r2SCAN-D4/SMD//B3LYP-D4 with no outer waters gives the ligand exchange reaction [RuO(H$_2$O)$_5$]²⁺ + HF → [RuF(OH)(H$_2$O)$_4$]²⁺ + H$_2$O in water (remark: not checked against measurements, and ωB97M-V/SMD's mean absolute error on binding constants is 8.1 log units) a base-10 logarithm of the equilibrium constant at 25 °C of 0.7.
HSE gives Sb on Al's site in zinc-blende AlP (space group F-43m) a ZPL for capture of a valence-band hole (initial charge state +1) of 1.27 eV, a Franck-Condon shift d$_{FC}$ for capture of a hole by a center of charge +1 of 0.34 eV, a mean phonon energy of the q → q + 1 hole-capture transition with q = +1 of 41 meV, a Huang–Rhys factor S (lower bound, hole capture, q = +1) of 8.3, a classical hole capture barrier (q = +1) of 0.63 eV and a PL band maximum ħω_max for radiative capture of a VBM hole in charge state +1 of 0.93 eV.
ωB97M-V/SMD//B3LYP-D4 gives the intermediate in the aqueous cleavage of the Si-H bond of Si(SiH3)(CH3)(OH)-H (a cluster model of silicon with carbon) by OH⁻ (3 further explicit waters, etchant at 1 mol/L, associative path; at this point: adduct) a Wiberg bond index of the Si–H bond to the leaving group of 0.87, a partial charge on the central Si from IAO population analysis of 1.07 e and an IAO-derived partial atomic charge on the H being displaced of -0.21 e.
r2SCAN+rVV10//rev-vdW-DF2 predicts that the reaction Co(CH3C(O)CHC(CH2)O)(acac)* → Co(acac)* + CH3C(O)CHC(CH2)O* on Si-terminated CoSi2(111) (acac: acetylacetonate) (remark: the same calculation in rev-vdW-DF2 missed its lab check; the barrier may be too low, as DFT didn't follow the whole path; the barrier may be far too high, as the path may not begin at the reactant's lowest pose) has a reaction barrier measured from the adsorbed reactant of 0.13 eV.